formula; symmetry; functional; atomic volume [Å3/atom]
TiBaAs2S8; P-3; DFT-PBEsol; 22.1